First-principles data

Ga$_{3}$Te$_{2}$Se (Cm, monoclinic), sheet, thickness of 2 layers by PBE+D3(BJ) => cleavage energy 0.3 J/m2
HfZrS$_{2}$Se$_{2}$ (Cm, monoclinic), sheet, thickness of 3 layers by PBE+D3(BJ) => cleavage energy 0.4 J/m2
HfSSe (P3m1, trigonal), sheet, thickness of 5 layers by PBE+D3(BJ) => cleavage energy 0.4 J/m2
Ga2AsI (Cm), sheet, 1 layer by rVV10 => cleavage energy 0.3 J/m2
W$_{2}$Se$_{3}$Te (C2/m, monoclinic), sheet, 1 layer thick by PET-MAD-S 1.6+D3(BJ) (machine-learned potential) => cleavage energy 0.4 J/m2
InGaSe$_{2}$ (P3m1, trigonal), sheet, thickness of 4 layers by PET-OMat-S+D3(BJ) (machine-learned potential) => cleavage energy 0.3 J/m2
CuSnO$_{2}$ (P4mm, tetragonal), sheet, 1 layer thick by PBE+D3(BJ) => cleavage energy 0.4 J/m2
WSTe (Cm, monoclinic), sheet, thickness of 2 layers by PBE+D3(BJ) => cleavage energy 0.5 J/m2
VSe$_{2}$ (P$\bar{3}$m1, trigonal), sheet, 1 layer thick by PBE+D3(BJ) (remark: not the ground state) => cleavage energy 0.6 J/m2
NaLiNb$_{2}$Br$_{12}$ (Pc, monoclinic), sheet, 1 layer thick by MACE-MPA-0+D3(BJ) (machine-learned potential) => cleavage energy 0.3 J/m2
LuTlAsCl (R3m, rhombohedral), sheet, thickness of 2 layers by PBE+D3(BJ) => cleavage energy 0.3 J/m2
portlandite (CaH$_{2}$O$_{2}$), sheet, thickness of 2 layers by PBEsol+D3(BJ) => cleavage energy 0.7 J/m2